Within DFT-PBE, A15 GaMo₃ is found to have a density of states within about 0.2 eV of the Fermi energy of 0.474 states/eV per atom.

Within DFT-PBEsol, beryllium (P6₃/mmc) (remark: doubtful) is found to have a density of states within about 0.2 eV of the Fermi energy of 0.059 states/eV per atom.